DFT results

Q: What does r2SCAN give for a neutral P vacancy in In2Al2N3P (space group Cm) (32-atom cell, from the pure elements)?
A: The defect formation energy is 2.63 eV.

Q: What does LDA give for a (110)-oriented surface of zinc-blende SiGe (space group F-43m) (H-terminated 6.0 Å slab)?
A: The ionization energy is 4.52 eV.

Task: estimate the PBE result for a (010)-oriented surface of InGaAlAs₃ (space group Cm) (6.2 Å thick layer).
Answer: mean distance to the nearest neighbour 2.505 Å, distance between the film's outermost nuclei 4.784 Å and shortest distance between two atoms 2.451 Å

Q: What does SevenNet-l3i5 (machine-learned potential) give for Cs₂AgAuO₂ (space group Fmmm)?
A: The volume is 28.6 Å³/atom.

Task: estimate the LDA result for a neutral O interstitial in Ba2IrO4 (space group I4/mmm) (35-atom cell).
Answer: density of states within about 0.4 eV of the Fermi level 0.547 states/eV per atom

Task: estimate the PBE result for a (10-10)-oriented surface of NiAs-type PtSb (space group P6₃/mmc) (7.3 Å thick layer).
Answer: mean distance to the nearest neighbour 2.737 Å, distance between the film's outermost nuclei 5.823 Å and shortest distance between two atoms 2.718 Å

Task: estimate the PBE result for a (010)-oriented surface of Ca₂GaSn (space group Amm2) (6.8 Å thick layer).
Answer: work function 3.36 eV

Q: What does LDA give for Li2ZnGe (space group F-43m) (remark: doubtful: so small a gap may close between the k-points)?
A: The calculated band gap is 0.04 eV.

Q: What does SCAN give for substitutional Sb on the Sn site (SbSn) (next to 4 Si) in Sn₂Ge₃Si₇ (space group P3m1) (on 1 of 6 sublattice sites)?
A: The density of states within about 0.4 eV of the Fermi level is 0.189 states/eV per atom.

Q: What does PBEsol give for a (001)-oriented surface of Ba₂ZnO₃ (space group C2/c) (6.2 Å thick layer)?
A: The calculated smallest direct gap is 2.238 eV.

Task: estimate the HSE06 result for the neutral In vacancy (VIn) (site 1 of 2) in ScInN₂ (space group P2/m) (24-atom simulation cell).
Answer: calculated widest gap near the Fermi level 1.645 eV, calculated gap between filled and empty levels 0.000 eV, net spin moment of the cell 2.999 μB and largest spin moment on one atom 0.393 μB

Q: What does AM05 give for a (111)-oriented surface of L12 PdNi₃ (4.2 Å thick layer)?
A: The work function is 4.87 eV.

Q: What does PBEsol give for a neutral Bi vacancy in Laves phase CsBi2 (space group Fd-3m) (24-atom cell, Cs-rich) (remark: doubtful)?
A: The defect formation energy is 0.34 eV.

Task: estimate the r2SCAN+rVV10 result for MnCo₂Ni (space group Pmm2).
Answer: density of states within about 0.2 eV of the Fermi level 0.806 states/eV per atom, mean Fermi velocity 3.005 10⁵ m/s, spin polarisation near the Fermi level -63.60 % and largest spin moment on one atom 3.381 μB

Task: estimate the PBE result for a (10-10)-oriented surface of Hf₃CN₂ (space group P-3m1) (5.5 Å thick layer).
Answer: work function 3.86 eV

Task: estimate the PBE result for a (100) film of W3Ge2Si4 (about 12 Å thick ({112} on the underlying tetragonal axes), with Pt for the outermost Si).
Answer: calculated band gap 0.00 eV